Simulation summary

| Crystal | Space group | Method | Result |
|---|---|---|---|
| InZnV4N2 | P-6m2 | LDA | electronic density of states near the Fermi level (within about 0.2 eV) 0.731 states/eV per atom |
| InTi2C | R3m | LDA | electronic density of states near the Fermi level (within about 0.2 eV) 0.317 states/eV per atom; average Fermi velocity 4.329 10⁵ m/s |